Calculated properties

MgB4 (magnesium boride) (Pnma) was studied in HSE06, where its calculated E_gap equals 0.7 eV.
The point defect Se_{N} in zinc-blende InN (sublattice concentration 1/16) was studied in r2SCAN, where its unit-cell edge length a equals 5.071 Å, its average nearest-neighbor distance at the 4-coordinate dopant site equals 2.591 Å and its per-atom volume change ΔV/V0 equals 4.383 %.
Within TM, a (10-10) surface slab of ScPtSn intermetallic (thickness: approx. 8 Å) is found to have a work function of 4.7 eV.
Within PET-OMAD-S (machine-learned potential), a sheet of NbMo2S5Se (Cm) (1 layer) (remark: doubtful: it includes the strain energy of another functional's geometry) is found to have a formation energy of -1.0 eV atom⁻¹.
The point defect V_{B}× (site 1 of 3) in BaYB12 (barium yttrium boride) (P4/mmm) (28-atom supercell) was studied in r2SCAN, where its mean density of states in a window of roughly ±0.4 eV centred on EF equals 0.174 states/eV per atom.
A neutral Y interstitial in Y8SiSe3S4 (R-3m) (32-atom cell, from the pure elements) was studied in r2SCAN+D3(BJ)-ATM, where its defect formation energy equals 5.9 eV.
Within optB88-vdW, the point defect Na_{Cr} (12-fold site) in δ-Cr (sublattice concentration 1/32) (remark: doubtful: it includes the strain energy of another functional's geometry) is found to have a substitution energy of 4.7 eV.
The (101) face of MoCuAl4 intermetallic (P4/mmm) (film 6.7 angstroms in thickness) was studied in r2SCAN+SOC (remark: doubtful: the cells may differ in a second way, such as a distortion that only some of them made, so their differences needn't come from the stated change), where its mean density of states in a window of roughly ±0.2 eV centred on EF equals 0.514 states/eV per atom.